DFT results

Formula & Space group & System & Functional & Result & lab value \\
\hline
sodium trichloride & R$\bar{3}$m, rhombohedral & - & r²SCAN & density 1.86 g/cm³; energy above competing phases 59 meV/atom; cohesive energy 2.29 eV/atom & - \\
Al$_2$Ba$_2$GeSi & Pmm2, orthorhombic & - & r²SCAN & density 4.22 g/cm³; energy above competing phases 4 meV/atom; cohesive energy 3.82 eV/atom; states at Fermi level 0.47 per eV per atom & - \\
AlNiLi$_2$ & F$\bar{4}$3m, cubic & - & PBEsol & density 3.29 g/cm³; states at Fermi level 0.45 per eV per atom & - \\
LuKO$_2$ & R$\bar{3}$m, rhombohedral & - & r²SCAN & density 6.72 g/cm³; energy above competing phases -166 meV/atom; cohesive energy 5.73 eV/atom & - \\
Bi$_3$LaCa$_3$ & R3c, rhombohedral & - & r²SCAN+rVV10 & density 6.46 g/cm³; energy above competing phases -19 meV/atom; cohesive energy 3.79 eV/atom & - \\
MgIn2F4 & I4/mmm & - & r²SCAN & density 4.74 g/cm³; energy above competing phases 115 meV/atom; cohesive energy 4.03 eV/atom & - \\
lead hafnate & Pbam, orthorhombic & - & r²SCAN & density 10.22 g/cm³; cohesive energy 6.30 eV/atom & - \\
CuAlTe2 & I-42d & - & r²SCAN & density 5.24 g/cm³; energy above competing phases -35 meV/atom; cohesive energy 3.43 eV/atom & density 5.5 g/cm³ (chalcopyrite) \\
PtCaSr & Pnma, orthorhombic & - & HSE06 & density 6.19 g/cm³; energy above competing phases -4 meV/atom & - \\
AlMoB MAB phase & Cmcm, orthorhombic & - & r²SCAN+rVV10 & density 6.43 g/cm³; energy above competing phases -44 meV/atom; cohesive energy 5.83 eV/atom; states at Fermi level 0.22 per eV per atom & density 6.373 g/cm³ \\
Mg2InN & P63/mmc & - & r²SCAN & density 4.34 g/cm³; energy above competing phases 52 meV/atom; cohesive energy 3.22 eV/atom; states at Fermi level 0.26 per eV per atom & - \\
Li2Ga3SbO8 & R-3m & - & r²SCAN & density 5.33 g/cm³; energy above competing phases 20 meV/atom; cohesive energy 4.67 eV/atom & - \\
CsNa2Bi & R-3m & - & PBE & density 3.78 g/cm³; energy above competing phases 9 meV/atom; cohesive energy 1.72 eV/atom; states at Fermi level 0.01 per eV per atom & - \\
KSmC$_2$O$_6$ & R$\bar{3}$, rhombohedral & - & r²SCAN & density 3.51 g/cm³; energy above competing phases 41 meV/atom & - \\
VCa$_2$N$_3$ & P$\bar{1}$, triclinic & - & r²SCAN+rVV10 & density 3.45 g/cm³; energy above competing phases 77 meV/atom; cohesive energy 5.35 eV/atom & - \\
thorium dichloride & R$\bar{3}$m, rhombohedral & - & r²SCAN+rVV10 & density 6.47 g/cm³; cohesive energy 5.11 eV/atom; states at Fermi level 0.429 per eV per atom & - \\
K$_2$GeSiSe$_4$ & I$\bar{4}$2m, tetragonal & - & r²SCAN+rVV10 & density 3.84 g/cm³; energy above competing phases 66 meV/atom; cohesive energy 3.54 eV/atom & - \\
Tl$_2$Pd$_3$Te$_2$ & R$\bar{3}$m, rhombohedral & - & r²SCAN & density 9.94 g/cm³; energy above competing phases 28 meV/atom; cohesive energy 3.33 eV/atom; states at Fermi level 0.40 per eV per atom & - \\
α-germanium telluride & R3m, rhombohedral & spin-unpolarized & r²SCAN+rVV10 & density 6.12 g/cm³; cohesive energy 3.33 eV/atom & GeTe (R3m): density 6.2 g/cm³, cohesive energy 589 kJ/mol (heats of formation) \\
Cu$_2$NaP$_2$ & I4/mmm, tetragonal & - & PBE & density 4.59 g/cm³; energy above competing phases -66 meV/atom; cohesive energy 3.32 eV/atom; states at Fermi level 0.22 per eV per atom & - \\
CrAgGeS$_4$ & Imma, orthorhombic & - & r²SCAN & density 4.48 g/cm³; energy above competing phases 30 meV/atom; cohesive energy 3.72 eV/atom & - \\
Li$_2$Si$_5$O$_{11}$ & Aem2, orthorhombic & - & r²SCAN+rVV10 & density 2.48 g/cm³; energy above competing phases 14 meV/atom; cohesive energy 6.20 eV/atom & - \\
YbIrH3 & Pm-3m & - & r²SCAN & density 12.55 g/cm³; energy above competing phases 80 meV/atom; cohesive energy 3.80 eV/atom; states at Fermi level 0.54 per eV per atom & - \\
ReBO$_4$ & I4$_1$/amd, tetragonal & - & r²SCAN & density 8.21 g/cm³; energy above competing phases 313 meV/atom; cohesive energy 5.93 eV/atom & - \\
Au$_2$LuSi$_2$ & I4/mmm, tetragonal & - & r²SCAN & density 11.56 g/cm³; energy above competing phases 74 meV/atom; cohesive energy 4.58 eV/atom; states at Fermi level 0.21 per eV per atom & - \\
Ba4Cu7Ge3P13 & R3c & - & r²SCAN & density 5.18 g/cm³; energy above competing phases 2 meV/atom; cohesive energy 3.93 eV/atom; states at Fermi level 0.02 per eV per atom & - \\
Mg2Pt3O8 & R-3m & - & r²SCAN & density 8.23 g/cm³; cohesive energy 4.54 eV/atom & - \\
NaPoI & P4/nmm & - & PBE & density 4.63 g/cm³; cohesive energy 2.35 eV/atom; states at Fermi level 0.26 per eV per atom & - \\
CrInCs$_2$I$_6$ & Fm$\bar{3}$m, cubic & - & r²SCAN & density 4.63 g/cm³; energy above competing phases 23 meV/atom; cohesive energy 2.58 eV/atom & - \\
Cu$_3$YSr$_3$O$_8$ & I4mm, tetragonal & - & r²SCAN & density 5.72 g/cm³; energy above competing phases 58 meV/atom; cohesive energy 5.10 eV/atom; states at Fermi level 0.19 per eV per atom & - \\
PtYAs & P6$_3$/mmc, hexagonal & - & r²SCAN & density 9.84 g/cm³; energy above competing phases -28 meV/atom; cohesive energy 5.60 eV/atom; states at Fermi level 0.23 per eV per atom & - \\
AgMg$_3$Ca$_2$ & P6$_3$/mmc, hexagonal & - & r²SCAN & density 2.78 g/cm³; energy above competing phases 20 meV/atom; cohesive energy 2.21 eV/atom; states at Fermi level 0.66 per eV per atom & - \\